DFT results

According to r²SCAN with semicore states, an O atom (bonded to 1 In and 2 Ga at 1.83 to 2.08 Å) in reduced-density amorphous InGaZnO4 (ρ = 5.53 g cm⁻³) (quenched, defect-free, sample ID 4) (remark: such values missed their lab check; a learned potential made the glass) has a NQCC C_Q for ¹⁷O of 5.61 MHz.

At the RPBE ΔSCF on r²SCAN+rVV10 geometries level, a C atom (bonded to 3 H and C, and to Ti of the surface; one of 2 alike) of intact adsorbed GaEt3 on clean (001) face of TiSi2 in the C54 structure (adsorbed at an areal density of 0.64/nm²) (remark: its lab check passed, but had no case like this; the thin slab distorts; the surface is metastable, as it has a lower form; at best metastable, as a reacted form is lower) shows a C 1s BE (vs. EF, one-point calibration to experiment) of 284.96 eV.

At the r²SCAN+rVV10//rev-vdW-DF2 level, scission of chemisorbed CH3I into adsorbed CH3 and adsorbed I on CsCl-type RuSi(110) with Ru/Si termination (remark: the same calculation in rev-vdW-DF2 missed its lab check) shows an Ea from the adsorbed reactant of 0.96 eV and a transition-state energy referenced to the vapour-phase reactant of 0.01 eV.

According to RPBE + transition-state theory with r²SCAN vibrations, NiSi2 (Fm-3m, No. 225) (0.2 atomic percent excess nickel) (remark: the same calculation in r2SCAN missed its lab check on diffusion in compounds; which defect holds an off-stoichiometry is unsure; leaves out a mechanism that could be faster) has an Arrhenius activation energy of the Si net-transport diffusion coefficient (not the tracer one) at 300 °C of 1.58 eV, a log10 D_Si (cm²/s) at 100 °C, net transport, not tracer of -24.1, a log10 D_Si (cm²/s) at 300 °C, net transport, not tracer of -16.7 and a log10 D_Si (cm²/s) at 400 °C, net transport, not tracer of -14.6.

At the PBE0-D3(BJ)//ωB97X-D3(BJ) level, the gas-phase ion-pair formation e⁻ + SiMe2(nBu) → SiMe2⁻ + nBu⁺ (rearranged) + e⁻ (remark: not checked against measurements) shows a 0 K thermochemical threshold energy of 9.15 eV.

According to DFT (r2SCAN), tetragonal (P42/nmc) ZrO2 with Ca on 6.25% of the cation sites and compensating vacancies on 3.12% of the O sites (stress-free, one quasi-random Zr30Ca2O62 cell) (remark: the same calculation in r2SCAN+rVV10 missed its lab check; the tetragonal cell is distorted, and is tetragonal only on average; the cell is held, and may deform if free; functionals disagree widely) has an average low-frequency dielectric constant at constant strain of 56.9, a smallest principal static relative permittivity, strain-clamped of 26.4, an intermediate principal low-frequency dielectric constant at constant strain, ionic plus electronic of 47.6 and a largest principal low-frequency dielectric constant, clamped (fixed strain) of 96.8.

At the PBEsol (partly with r²SCAN force constants) + T-matrix and Boltzmann transport level, the point defect Cl_C in zinc-blende SiC (1×10²⁰ cm⁻³ of defects in the +1 charge state, neglecting phonon-carrier scattering) (remark: the same calculation in r2SCAN missed its lab check on dopants that give free carriers; the defect's scattering is probably a little low; from a small supercell, whose images affect the defect strongly) shows a mode-averaged phonon-defect scattering rate at 2 THz with only the interatomic force constants (IFCs) perturbed of 0.18 ns⁻¹, a mode-averaged phonon-defect scattering rate at 3 THz with only the interatomic force constants (IFCs) perturbed of 1.3 ns⁻¹, a mode-averaged phonon-defect scattering rate at 4 THz with only the interatomic force constants (IFCs) perturbed of 7.1 ns⁻¹, a mode-averaged phonon-defect scattering rate at 6 THz with only the interatomic force constants (IFCs) perturbed of 230 ns⁻¹, a mode-averaged phonon-defect scattering rate at 8 THz with only the interatomic force constants (IFCs) perturbed of 110 ns⁻¹ and a mode-averaged phonon-defect scattering rate at 12 THz with only the interatomic force constants (IFCs) perturbed of 120 ns⁻¹.

At the r²SCAN+rVV10 level, the reaction Co* + H(Me2amd)(g) → Co(Me2amd)(g) + 0.5 H2(g) (Me2amd = N,N'-dimethylacetamidinate) at the added Co atom (originally bonded to 3 Co) on Co(0001) surface with an adatom (1.31 nm² slab cell) (remark: not checked against measurements) shows an overall energy of reaction per atom etched of 2.90 eV.

At the r²SCAN-D4/SMD//B3LYP-D4 level, Si–N bond cleavage by H3PO4 together with H3O⁺ in the silicon nitride cluster model Si(NH2)3-NHSiH3 in aqueous solution (associative mechanism, 3 additional explicit waters, preformed etchant complex at 1 mol/L) (remark: this method missed its lab check) shows a G_rel of the reactant complex (RC) at 25 °C, with the infinitely separated reactants set to zero of -51.5 kJ mol⁻¹, a Gibbs free energy change at 25 °C from the separated reactants to transition state 1 (Si-O bond-forming step) of -32.1 kJ mol⁻¹, a G(first intermediate, adduct) − G(separated reactants) at 25 °C of -113.2 kJ mol⁻¹, a relative free energy of the second transition structure (H transfer) at 25 °C, with the sum of the isolated reactants set to zero of -103.2 kJ mol⁻¹, a G(INT2, adduct) − G(separated reactants) at 25 °C of -109.0 kJ mol⁻¹ and a free energy of the Si–O bond-forming transition state TS3 relative to the isolated reactants at 25 °C of -84.0 kJ mol⁻¹.

According to B2GP-PLYP-D3(BJ)//ωB97X-D3(BJ), Cl⁺ fragment ion production via e⁻ + HfCl(OH)2 → Hf(OH)2 + Cl⁺ + 2e⁻ in the gas phase (remark: not checked against measurements) has a 0 K thermochemical threshold energy of 18.01 eV.

At the DD-r²SCAN level, C on O's site in monoclinic HfO2 (P21/c) (on the O site with 4 Hf neighbours at a mean 2.20 Å, net spin 1 μB at charge +1 and 0 μB at charge 0, in a metastable form at charge +1) (remark: one charge is never the lowest (negative U); the host also self-traps holes; such values missed their lab check) shows a vertical emission energy for recombination of a valence band hole with the defect in charge state 0 of 2.10 eV and a vertical photoionization energy for hole emission from charge state +1 of 4.58 eV.

According to DFT-PBEsol, the band of the antisymmetric Mo-Cl stretch of Cl bonded to Mo (the lower in wavenumber of 2 such; one mode per cell) at the reacting site before the step O-MoCl4* + H2O + H2O → O-MoCl3(OH)* + HCl + H2O (earlier: MoCl5 binds at O-H and loses Cl as HCl) on OH-terminated α-cristobalite SiO2(101) with 4.9 single Si-OH groups per nm² (1.6 nm² per periodic cell) (remark: not checked against measurements; less sure, as it couples to atoms that were held) has an IR intensity per cell with the field normal to the surface of 3.8 km/mol.

According to HSE06+D3(BJ)//r²SCAN+rVV10, a 6-atom copper cluster adsorbed on the (2×1)-reconstructed Si(100) surface passivated by one OH and one H per dimer, with all OH aligned on one side of the row (unreacted adsorbed state) (remark: the same calculation in r2SCAN+rVV10 missed its lab check; an atom lies within the surface; rests on an intact structure that is metastable against reacting with the surface; the flat form isn't level) has an energy of the heaped or upright form less the flat-lying form of -0.01 eV.

According to rev-vdW-DF2, the reaction Ir(MeCp)(cod)* + O* → Ir(cod)* + cyclo[C(CH3)(O)CHCHCHCH]* on Ir(211) (cod: 1,5-cyclooctadiene) (remark: the saddle is only one stage's, and another may be higher; a much lower path may exist; DFT didn't follow the whole path) has a TS Ir···C distance (bond cleavage) of 2.06 Å, a forming C-O bond distance at the TS of 2.34 Å, a ν‡ (magnitude of the imaginary frequency, fixed slab) of 22 1/cm, a net atomic Bader charges summed over the adsorbate in the transition state of -0.37 e and a ΔZPE‡ (forward) of 0.06 eV.

According to r²SCAN+rVV10, the reaction Ti-O + H2 → Ti-H + H-O of one molecule with one Ti-O bond in TiO2 (amorphous) (at one Ti–O–Ti linkage of 146°, 1.82 Å breaking bond selected for a low-energy final state, target Ti bonded to 5 O, leaving O to 2 Ti) (remark: this method missed its lab check on reaction energies; a learned potential made the glass; other bonds change too; the search is unsure in glasses with a metal; reducing the cations instead may be far more favourable; the attacked bond doesn't fully break) has a change in Gibbs free energy on reaction at 1 bar per gaseous species and 25 °C of 1.00 eV, a change in Gibbs free energy on reaction at 1 bar per gaseous species and 400 °C of 1.51 eV and a change in Gibbs free energy on reaction at 1 bar per gaseous species and 900 °C of 2.21 eV.

According to r²SCAN+rVV10, AlEt3 adsorbed on Ge(100)-(2×1), with one Cl on each dimer atom (molecular adsorption, coverage 0.78 nm⁻²) (remark: at best metastable, as a reacted form is lower in r2SCAN+rVV10) has a net charge of the adsorbed species by Bader partitioning of 0.03 e and a vacuum-level change caused by the adsorbate of 0.17 eV.

At the hybrid DFT (HSE06) level, an N vacancy near the interface of Si3N4 on the polar faces of GaN (1.2 Å into the amorphous Si3N4 from interface 1, the Ga face, (0001), of GaN against Si3N4, total charge +2, reaction: H in the N vacancy → the vacancy + H on a nearby anion) (remark: one path at one site in one model; a higher saddle may be missing; more than one step, with one saddle converged; the products have a lower arrangement; not checked against measurements) shows a reverse barrier of 2.43 eV.

At the r²SCAN+rVV10 with PBEsol's Born charges and ε∞ level, the perovskite compound PrScO3 (orthorhombic Pnma, pseudocubic axes a ≤ b ≤ c, single domain at 0 K, cell clamped at its zero-stress geometry) shows a minimum principal static relative permittivity of 22.6, a middle principal value of the diagonalised static permittivity tensor of 23.8 and a max. principal static k-value of 25.9.

At the DFT (r2SCAN) level, interstitial H in amorphous In-W oxide (In:W = 14:1) (charge -1, as a hydroxyl whose O is bonded to In at 2.19 Å, In at 2.23 Å, In at 2.25 Å, with the next O 1.67 Å from H) (remark: a learned potential made the glass; this method's wavenumbers just missed their lab check) shows an ω(O-H), harmonic stretch of 3059 1/cm, an O-H bond length of 0.995 Å and a Bader charge of the hydrogen atom of 0.61 e.

At the transition-state theory on rev-vdW-DF2//r²SCAN+rVV10 level, trichloro(cyclopentadienyl)hafnium adsorbed on a full inhibitor layer of acetylacetone (enol) (bound by Hacac + NH2* → C5H7O2* + NH3; 3.4 per nm²) on amorphous Si3N4 with 4.3×10¹⁴ cm⁻² NH2 and 4.3×10¹⁴ cm⁻² NH (10 Pa gas pressure, 1.16 nm² cell) (remark: not checked against measurements; one patch of a glass that a learned potential made; the slab has a lower form; with estimated vibrations) shows a common logarithm of the fraction of sites occupied by the intact molecule at equilibrium at 250 °C, disregarding reactions of -7.2.

At the PBE0-D3(BJ) on r²SCAN+rVV10 geometries level, the reaction Si-O + H2 → Si-H + H-O of one molecule with one Si-O bond in Si32P4O74 supercell representing PSG with Si/P = 8 (for cleavage of one 1.63 Å bond selected for a low transition-state energy, where the attacked Si has 4 O neighbors and the departing O has 2 Si neighbors, with an Si–O–Si angle of 127°) (remark: barely checked against measurements; the glass is a bond-switching model; probably about 0.2 eV too low, to judge by coupled cluster on molecules) shows a TS energy (relative to the isolated molecule and bare glass) of 1.98 eV and an energy barrier relative to the most stable pre-reaction complex at the bond of 2.11 eV.

At the B2GP-PLYP-D3(BJ)//ωB97X-D3(BJ) level, the gas-phase ion-pair formation e⁻ + C4F10 → n-C4F9⁺ + F⁻ + e⁻ (parent molecule: decafluorobutane) (remark: not checked against measurements) shows a 0 K thermochemical threshold energy of 10.82 eV.

According to r²SCAN on r²SCAN+rVV10 geometries, the reaction P-O + H2O → P-OH + H-O of one molecule with one P-O bond in Si28B6P4O75 glass (a borophosphosilicate with Si, B and P in the atomic proportions 14:3:2) (for cleavage of one typical 1.56 Å bond between the P under attack (bound to 4 O) and the departing O (bound to 1 P and 1 Si, bond angle 147°)) (remark: not checked against measurements; the glass is a bond-switching model; other bonds change too) has an insertion energy of the intact molecule from the gas phase to a site beside the bond in the empty glass of -0.50 eV.

At the rev-vdW-DF2 level, SiF2 on NH-terminated TiN(111), with 1 ML NH in the next-layer N sites (molecular adsorption, coverage 1.08 nm⁻²) (remark: not checked against measurements; an idealized termination) shows an adsorption energy (negative if bound) of -2.28 eV.

At the a collision-limit estimate on PBE0-D3(BJ) level, the gas-phase reaction ZrF4(NHMe2) → ZrF4 + HNMe2 (remark: not checked against measurements) shows a log10 k∞ (s⁻¹), upper bound, 200 °C of 6.6, a log10 k∞ (s⁻¹), upper bound, 300 °C of 8.6 and a log10 k∞ (s⁻¹), upper bound, 400 °C of 10.0.

According to RPBE//rev-vdW-DF2, RhO(CH2CHCHCH2) on Rh(211) (remark: the same calculation in rev-vdW-DF2 missed its lab check) has an E_f (vs. Rh(s), CH4(g), H2O(g), H2(g)) of 4.58 eV.

At the rev-vdW-DF2 level, the reaction MoOI4* → MoI4* + O* on Si-terminated hexagonal MoSi2(10-11) (remark: the saddle has no imaginary mode on a rigid slab; further bonds break past the saddle) shows a TS Mo···O distance (bond cleavage) of 2.96 Å, a net atomic Bader charges summed over the adsorbate in the transition state of -2.08 e and a ΔZPE‡ (forward) of -0.01 eV.

According to HSE06 on r²SCAN+rVV10 geometries, a Pca2_1 ZrO2 (010) slab in vacuum (4 cation layers) (polar axis: c, in-plane lattice: relaxed, reference area: as cut, adsorbates: none) (remark: not checked against measurements; the k-mesh can miss a band edge) has an electron affinity from the bulk CBM, averaged over both surfaces of 3.06 eV.

According to ωB97M-V/SMD//B3LYP-D4, the first transition state in the aqueous cleavage of the Ge-O bond of Ge(OH)3-OGe(OH)3 (a cluster model of GeO2) by two HF (3 further explicit waters, etchant at 1 mol/L, its parts already together, associative path; at this point: Ge-F forms and 2 H transfers) has a Ge-O Wiberg bond order (bond to the leaving group) of 0.68, an IAO partial charge of the central Ge of 1.76 e, an IAO atomic charge on the departing O atom of -0.92 e and a Wiberg bond index of the forming Ge–F bond of 0.18.

According to DFT-PBEsol, tetragonal (P42/nmc) Hf0.5Zr0.5O2 with Ga on 6.25% of the cation sites and compensating vacancies on 1.56% of the O sites (clamped to the polar phase's (111) plane at +2% biaxial strain, in its own lowest orientation, one quasi-random Hf15Zr15Ga2O63 cell) (remark: not checked against measurements; the tetragonal cell is distorted, and is tetragonal only on average) has a tr(ε∞)/3 of 5.23.

At the optB88-vdW//rev-vdW-DF2 level, surface-bound CH3O on IrSi (011) in the b < a < c axis setting, Si-terminated (remark: the same calculation in rev-vdW-DF2 missed its lab check) shows a formation energy E_f with respect to gaseous CH4, H2O and H2 of -0.31 eV.

At the DFT (r2SCAN) level, an In atom (neighbours O at 2.01, 2.11, 2.12, 2.20 and 2.57 Å; H at 2.21 Å; nearest metal In at 3.36 Å; 2.21 Å from the defect) at an O vacancy holding two H (charge +1; as H2; the missing O was bonded to 3 Ga; nearest metals Ga at 1.8 Å, Ga at 2.2 Å, Ga at 2.3 Å, Ga at 3.3 Å and In at 3.4 Å) in amorphous In-Ga-O with In:Ga = 1:1 (remark: not checked against measurements; a learned potential made the glass; it may ionize in a larger cell; this method's Ga and In couplings were 30 to 70% too small in two measured radicals; the isotropic part lacks core polarization; this form is never the stable one in HSE06) shows an A_iso(¹¹⁵In) of 1263 MHz, a weakest principal hyperfine coupling to the indium-115 nucleus of 1228 MHz, an intermediate-magnitude principal value of the ¹¹⁵In hyperfine tensor of 1231 MHz and a principal value of A(¹¹⁵In) with the largest magnitude of 1329 MHz.